Simulation summary

| Compound | Space group | System | Theory | Remark | Result |
|---|---|---|---|---|---|
| non-crystalline Ga-Zn oxide of metal composition Ga:Zn = 1:5 | - | O atom (neighbours Ga at 1.91 Å (which has 3 O), Zn at 2.00 Å (4 O), Zn at 2.00 Å (4 O), Zn at 2.17 Å (4 O); 2.48 Å from the defect) at an O vacancy (charge 0; the missing O was bonded to 1 Ga and 3 Zn; nearest metals Ga at 1.4 Å, Zn at 1.7 Å, Zn at 2.0 Å, Zn at 2.3 Å and Zn at 3.4 Å), convolved with a 1 eV broadening function, energies calibrated on the observed peak of ZnO | r2SCAN with a full core hole | not checked against measurements; a learned potential made the glass | O K-edge absorption intensity at the top of peak 1 of 2 (as a cross section) 1.15 Mb; X-ray absorption cross-section σ at the 2nd of 2 O K-edge peaks 0.61 Mb |
| amorphous In-Ga oxide (In:Ga = 2:1) | - | O atom (bonded to 1 In and 2 Ga; to 2 In and 2 Ga without the defect; 2.84 Å from the defect) at an O vacancy holding one H (charge +1; as H on metal; the missing O was bonded to 1 In and 2 Ga; nearest metals Ga at 1.8 Å, Ga at 2.0 Å, In at 2.6 Å, In at 3.3 Å and In at 3.3 Å) | r²SCAN | not checked against measurements; a learned potential made the glass; without the cell's charged background, about 0.2 eV higher per unit of positive charge; with the core hole its sign may differ | O 1s XPS binding energy shift (initial-state approximation) referenced to the mean of all O sites in the defect-free film 0.20 eV; O 1s BE shift (initial state only, same atom, defective minus pristine) -0.07 eV |
| platinum incorporated at one Al lattice site 2.9 Å beneath the NiAl(100) surface (Al-terminated) | - | - | BEEF-vdW on rescaled rev-vdW-DF2 geometries | the same calculation in rev-vdW-DF2 missed its lab check on pure metals; the clean slab may be magnetic | E_sub (Pt replacing Al, solid Pt and Al as references) 0.15 eV |
| Br-terminated Si(100)-(2×1) (one Br per dimer atom) | - | In atom (in C2H6In; bonded to 2 C, and to Br of the surface) of reacted InMe3 (split into C2H6BrIn (with Br from the slab, with no bond to the surface) and CH3 (on Si)), adsorption density 0.85 nm⁻² | PBEsol ΔSCF on r2SCAN+rVV10 geometries | not checked against measurements; other products may be lower | In 3d5/2 binding energy shift relative to In bonded to 3 C in gas-phase trimethylindium -0.72 eV |
| solid C9H19BN2 (SMILES [BH3-]c1n(C(C)C)cc[n+]1C(C)C) | - | P21/c phase, molecular solid, 4 formula units in each primitive cell | r2SCAN+rVV10//rev-vdW-DF2 | the same calculation in rev-vdW-DF2 missed its lab check on differences between like compounds | magnitude of the static lattice energy (vibrations neglected) 116.7 kJ mol⁻¹; enthalpy change on sublimation at 298 K 110.3 kJ mol⁻¹ |
| bare GaP(110) slab | - | etch step *PH2 + *PH → *P + PH3(g) (PH3 forming from PH2 and a neighbouring PH; once the site has reacted with 3 HF), 1.25 nm² surface cell | HSE06-D3(BJ)//r2SCAN+rVV10 | not checked against measurements; the initial surface may have a lower form; the product's form varies between like surfaces | reverse barrier from the adsorbed products 0.36 eV |
| bare β-Ga₂O₃(010) | - | ordered monolayer of the phosphonic acid C8H19O3P (R-PO(OH)2 → RPO3H* + H*, R = octyl, H* on a surface anion), areal density 1.46 nm⁻², 1-molecule supercell | optB88-vdW on rev-vdW-DF2 geometries | not checked against measurements; the uncoated surface has a lower, rebuilt form; protons moved, so the layer isn't quite the equation's product | reaction energy per molecule relative to the uncoated surface and gas-phase molecules (negative = favorable) -5.43 eV |
| hydroxylated anatase TiO2(001), with 4.7 terminal OH per nm² | - | C atom (in C2H3O2; bonded to 2 O and C) of the adsorbed product of the step OH* + AcOH → OAc* + H2O, coverage 0.78 per nm² | r2SCAN ΔSCF on r2SCAN+rVV10 geometries | the real surface's full reconstruction is left out; the product may have lower forms; less sure, as electrons probably drifted into a level that the hole pulls down | C 1s BE (vs. E_vac of the adsorbate-free surface, one-point calibration to experiment) 294.32 eV |
| Ni | Fm-3m | free-standing 0.56 nm diameter [111] nanowire, 14 atoms per repeat | r2SCAN on rescaled PBEsol geometries | a lower magnetic state may have been missed | maximum atomic magnetic moment 0.90 μB; lowest site magnetic moment (largest moment taken as positive) 0.71 μB; net magnetic moment per 14-atom cell (sum of atomic moments) 11.72 μB |
| reaction MoCp2* → Mo(Cp)* + (Cp)* on Mo(321) | - | - | harmonic transition-state theory on optB88-vdW//rev-vdW-DF2 | the same calculation in rev-vdW-DF2 missed its lab check on barriers; an adsorbate's ring lies on the surface, and has nearly left its metal; the barrier may be too low, as DFT didn't follow the whole path | log10(k_1/s⁻¹), forward step, T = 200 °C 10.3; log10(k_1/s⁻¹), forward step, T = 300 °C 10.8; log10(k_1/s⁻¹), forward step, T = 400 °C 11.1 |
| In-Ga-Zn oxide (amorphous, 2:1:3 metal atomic ratio) | - | O atom (neighbours Zn at 1.90 Å (which has 4 O), Zn at 1.98 Å (4 O), Zn at 2.00 Å (4 O), Ga at 2.11 Å (5 O)), quenched sample no. 3, free of defects, convolved with a 1 eV broadening function, energies calibrated on the observed peak of ZnO | r2SCAN with half a core hole | such values missed their lab check; a learned potential made the glass | O K-edge XANES onset energy at σ = 0.25 Mb 531.87 eV; O K-edge absorption centroid position in the 528–548 eV window 539.06 eV; position of the 1st of 4 absorption peaks at the O K edge 536.2 eV; O K-edge XAS peak position (peak 2 of 4) 538.3 eV; O K-edge XAS peak energy E_peak (3rd of 4) 540.1 eV; energy of the 4th of 4 peaks in the oxygen K-edge X-ray absorption spectrum 543.6 eV |
| diffusion of the interstitial B along the (112)[1-10] symmetric tilt grain boundary in C11b MoSi2 | - | - | r²SCAN | not checked against measurements; a path might leave an antisite behind | [11̄0] migration barrier 2.51 eV; [111̄] migration barrier 1.70 eV; migration barrier along the easiest direction, referenced to bulk -0.45 eV; migration barrier in the easiest direction minus the bulk's, plus the segregation energy -1.79 eV |
| initially bare InP(110), after adsorbing 1.4 Cl per nm² | - | 1.47 nm² cell | r2SCAN+rVV10 | a rebuilt layer, which a real surface needn't reach; from a provisional projection | mean Cl-In ICOHP for added Cl bonded to 2 In -3.46 eV; mean ICOBI per Cl–In bond, added Cl with 2 In neighbors 0.51 |
| gas-phase protolysis WH2Cp2 + CH3C(O)OH → WH2(CH3C(O)O)Cp + CpH | - | - | ωB97M-V//ωB97X-D3(BJ) | - | Eckart tunnelling factor κ at 100 °C for the highest TS 1; Eckart tunnelling factor κ at 200 °C for the highest TS 1; Eckart tunnelling factor κ at 300 °C for the highest TS 1; Eckart tunnelling factor κ at 400 °C for the highest TS 1 |
| WO₂(OH)-NHWO₂OH + OH⁻ reaction in water (W–N cleavage, cluster model of an oxidized W nitride surface) | - | 1 M etchant, +3 explicit H2O, hydrolytic cleavage | ωB97M-V/C-PCM//B3LYP-D4 | this method missed its lab check; the metal has fewer neighbors than in many solids, so may react far more easily than its film; the metal may hold too few waters; ωB97M-V's barriers on metals are below measured ones; forms with a further bridge, which can be much lower, were left out | activation free energy at 25 °C (largest rise from the reactants or any earlier minimum) 10.6 kJ mol⁻¹; per-bond log10 TST rate (rate in s⁻¹) for 1 M etchant at T = 25 °C 10.9 |
| cubic Ir | Fm3̄m | randomly distributed Ti_Ir substitutional defects, N_defects/N_sites = 12.0/100 | r2SCAN on PBEsol geometries | - | density of states at the Fermi level 0.78 states/(eV atom) |
| In-Ga-Zn oxide (amorphous, 4:1:1 metal atomic ratio) | - | O atom (bonded to 3 In; 2.75 Å from the defect) at an O vacancy (charge +2; the missing O was bonded to 3 In; nearest metals In at 2.3 Å, In at 2.4 Å, In at 2.8 Å, In at 3.6 Å and In at 3.6 Å) | HSE06 on r2SCAN geometries | such values missed their lab check; a learned potential made the glass; includes a lasting rearrangement of the glass | oxygen-17 quadrupolar coupling C_Q 4.79 MHz |
| H in place of one Ti atom 4.2 Å below the TiN(100) surface | - | H sits at the side of the vacancy, whose formation is included | r2SCAN+rVV10 on rescaled rev-vdW-DF2 geometries | the same calculation in rev-vdW-DF2 missed its lab check on pure metals; run without spin, though it may be magnetic | substitutional energy of H in place of Ti (H from ½ H₂ gas, Ti to bulk Ti) 3.79 eV |
| cubic As1 In1 | F4̄3m | shear plane (001), shear direction [110], remaining stresses zero | r²SCAN | - | small-strain shear modulus 39 GPa |
| gas-phase ion-pair formation e⁻ + ZrCl2(NMe2) → ZrCl2⁻ + NMe2⁺ (rearranged) + e⁻ | - | - | B2GP-PLYP-D3(BJ)//ωB97X-D3(BJ) | not checked against measurements | 0 K thermochemical limit for the reaction 8.50 eV |
| clean Ru(0001) surface | - | one impact of a neutral 25 eV Cl atom, normal incidence, impact parameters 0.77 Å to top-layer Ru and 1.30 Å to Ru at depth 2.0 Å, slab at 0 K, depth measured from the topmost host atom, positive inward | r2SCAN molecular dynamics | one trajectory, not a mean | distance between the projectile and the closest atom at time 32.3 fs 1.78 Å; distance between the projectile and the closest atom at time 40.8 fs 2.03 Å; distance between the projectile and the closest atom at time 48.3 fs 2.42 Å; distance between the projectile and the closest atom at time 55.7 fs 2.77 Å; distance between the projectile and the closest atom at time 63.2 fs 2.95 Å; distance between the projectile and the closest atom at time 70.9 fs 3.21 Å |
| gas-phase dissociation Zr(OMe)4(OMe2) → Zr(OMe)4 + Me2O | - | - | ωB97M-V//ωB97X-D3(BJ) | not checked against measurements | ΔE_diss(0 K) 0.46 eV |
| extra strontium atom in amorphous hydrogenated silicon carbide (a-SiC:H) with H content of 42% | - | Fermi energy at midgap | DD-PBE0 on r2SCAN geometries | not checked against measurements; the glass is a bond-switching model; no lower charge was tried | thermodynamically stable charge state 0.00 e |
| interstitial O near the SiO₂/4H-SiC interfaces on both polar faces | - | 0.4 Å into the amorphous SiO2 from interface 2, the C face, (000-1), of 4H-SiC against SiO2, bonded to 1 C + 1 Si at charge +1, bonded to 3 Si at charge -2 | r²SCAN | one site in one model; shallow levels aren't counted | q (stable for all E_F in the 4H-SiC gap) 0.00 e |
| YAG (Y₃Al₅O₁₂) | Ia3̄d | Pd_Al defect, 16a site, CN = 6 (O), d_avg = 1.92 Å | HSE06 | - | q_max (stable charge states) 1 e; lowest stable charge state -3 e |
| gas-phase dissociative electron capture by [MoCl₅(thf)] producing [MoCl₅]⁻ and neutral tetrahydrofuran | - | thf: tetrahydrofuran | ωB97M-V//ωB97X-D3(BJ) | not checked against measurements | 0 K thermochemical limit for the reaction -3.50 eV |
| gaseous AsH(NEtMe)2 | - | name: bis(ethylmethylamino)arsine | CCSD(T)//ωB97X-D3(BJ) | not checked against measurements; the ion is at best metastable | adiabatic electron affinity -0.49 eV; VDE (anion) 0.89 eV |
| H2O adsorbed on Ni/Si-terminated NiSi(111) precovered with 13.0 O per nm² | - | 1.16 nm² cell | r2SCAN+rVV10//rev-vdW-DF2 | the same calculation in rev-vdW-DF2 missed its lab check on clean surfaces; the surface itself rearranges; the layer rearranges into a lower form than its reference; the layer has a lower arrangement that the search missed; may include a further rebuilding of the surface | adsorption energy (negative values indicate binding) -1.09 eV; ΔE_ads relative to the clean surface (positive = weaker adsorption) -0.31 eV |
| rhombohedral Ga1 In1 O4 Zn1 | R3m | Asᵢ defect, ordered model, q = +3, n_def = 1×10²⁰ cm⁻³, without phonon-carrier scattering | r2SCAN + T-matrix and Boltzmann transport | this method missed its lab check on dopants that give free carriers; the defect's scattering is probably a little low; the real, disordered material conducts heat much less well; rough, as an atom is too loosely held to be harmonic | average phonon-defect relaxation rate 1/τ at 0.5 THz, force-constant change only 3.5 ns⁻¹; average phonon-defect relaxation rate 1/τ at 1 THz, force-constant change only 9.9 ns⁻¹; average phonon-defect relaxation rate 1/τ at 1.5 THz, force-constant change only 48 ns⁻¹; average phonon-defect relaxation rate 1/τ at 2 THz, force-constant change only 130 ns⁻¹; average phonon-defect relaxation rate 1/τ at 3 THz, force-constant change only 120 ns⁻¹; average phonon-defect relaxation rate 1/τ at 4 THz, force-constant change only 150 ns⁻¹ |
| polar orthorhombic (Pca21) HfO2 with Ca on 6.25% of the cation sites and compensating vacancies on 3.12% of the O sites | - | (001) film at 0% biaxial strain, one quasi-random Hf30Ca2O62 cell, uniform polarization reversal through the tetragonal structure | r2SCAN+rVV10 | the tetragonal structure is distorted | average relative displacement of anions and cations on polarization reversal 0.493 Å; path-averaged effective charge of an anion -1.95 e |
| α-Al₂O₃ | - | H_O defect, q = -1, off-site relaxation to a geometry resembling H_i + neighboring vacancy | PBEsol (partly with r2SCAN force constants) + T-matrix | not checked against measurements; the defect's scattering is probably a little low; a charged defect's resonance can depend on the cell's size | ν_res, lowest resonant scattering frequency of phonons, sharp or broad, from phase shifts 3.7 THz |
| monoclinic HfO₂ | P2₁/c | (Sn_Hf + Ba_Hf) complex, q = -1, S = 1/2, approximately C1 symmetry | DD-PBE0 on HSE06 geometries | - | total spin-up minus spin-down population of the Ba atoms 0.02 electrons; total spin-up minus spin-down population of the Hf atoms -0.02 electrons; total spin-up minus spin-down population of the O atoms 1.00 electrons; total spin-up minus spin-down population of the Sn atoms 0.00 electrons |